Computed values

## Ta5Rh4Ir [P4/mmm], 193Ir Mössbauer parameters
r2SCAN results
Ir quadrupole splitting: -0.06 mm/s
Vzz at the Ir nucleus: -0.39 ×10²¹ V/m²
ηQ(Ir): 0.00

## Hf2CuGe4 [Cmcm], p-type conduction
r2SCAN with spin–orbit coupling results
remark: The undoped crystal's own electrons and holes change the coefficient by 10 μV/K or more up to 10²¹ per cm³ at 300 K, up to 10²¹ at 600 K and up to 10²¹ at 900 K, and the second set's often at heavier doping and lower temperature too. Those values hang on the overlap, and on giving electrons and holes the same relaxation time
Seebeck coefficient at 300 K and a carrier concentration of 1e+18 cm⁻³: 6 μV K⁻¹
Seebeck coefficient at 300 K and a carrier concentration of 1e+19 cm⁻³: 6 μV K⁻¹
Seebeck coefficient at 300 K and a carrier concentration of 1e+20 cm⁻³: 6 μV K⁻¹
Seebeck coefficient at 300 K and a carrier concentration of 1e+21 cm⁻³: 2 μV K⁻¹

## La2MgTiO6 [P21/c], Mn on Mg's site
r2SCAN with HSE06 band edges results
remark: further charges may be stable
ΔEb (classical, nonradiative hole capture, q = +1): 0.58 eV

## ScCoGa [C2/m]
r2SCAN with spin–orbit coupling results
Sc orbital moment for magnetization along [3 0 −2]: -0.004 μ_B
Co orbital moment for magnetization along [3 0 −2]: 0.064 μ_B

## RhIrTe4 [P2/m]
r2SCAN+rVV10 results
Vzz at the Ir nucleus: 5.38 ×10²¹ V/m²
ηQ(Ir): 0.15
size of the Ir NMR quadrupolar coupling CQ: 106 MHz
Ir NQR frequency ν_NQR (highest line): 53.3 MHz

## Y3AlO [Cmcm]
r2SCAN results
free-carrier plasma frequency: 2.79 eV
vF,rms: 3.81 ×10⁵ m/s
ρλ: 26.0 ×10⁻¹⁶ Ω m²
minimum plasma frequency: 0.78 eV
maximum plasma energy ħω_p: 4.39 eV
ρλ product along the best axis: 11.1 ×10⁻¹⁶ Ω m²

## HfCoRhPt [Pmmm]
r2SCAN with spin–orbit coupling results
orbital moment per Rh atom (M ∥ c): 0.022 μ_B
orbital moment per Pt atom (M ∥ c): 0.010 μ_B

## Y3Mg3CuAgAu [P-6]
r2SCAN results
Vzz at the Au nucleus: 18.1 ×10²¹ V/m²
ηQ(Au): 0.00
size of the Au NMR quadrupolar coupling CQ: 239 MHz
Au NQR frequency ν_NQR (highest line): 119 MHz

## Na3V(BO3)(PO4) [P21/m]
r2SCAN with spin–orbit coupling results
magnetic anisotropy energy density: 0.012 MJ/m³
magnetic anisotropy energy (MAE): 0.011 meV per magnetic atom

## BiGa2CrO6 [C2/c]
r2SCAN with spin–orbit coupling results
m_orb(Cr) for M ∥ [−0.03 0 1]: -0.034 μ_B

## C8H12HgN2S2 [C2/c]
r2SCAN+rVV10 results
Vzz at the Hg nucleus: -39.1 ×10²¹ V/m²
ηQ(Hg): 0.63

## Na2Ca2IrO6 [C2/m]
r2SCAN with spin–orbit coupling results
m_orb(Ir) for M ∥ [0.73 0 1]: -0.028 μ_B
Ir orbital moment for magnetization along the b axis: -0.015 μ_B

## NiRuPt6 [C2/m]
r2SCAN results
ηQ(Ru): 0.16

## CsK2CoO2 [I4/mmm]
r2SCAN shifted to the HSE06 gap results
optical absorption edge at 10 μm⁻¹ (direct transitions only): 3.84 eV

## tetradymite (Bi2Te2S) [R-3m], substitutional Sn impurity at the Bi site (SnBi)
HSE06 results
transition level (1-/1+) above Ev: 0.37 eV
transition level (1-/1+) below Ec: 0.41 eV

## NiPtZn2 [P4/mmm]
r2SCAN results
Vzz at the Pt nucleus: 16.9 ×10²¹ V/m²
ηQ(Pt): 0.00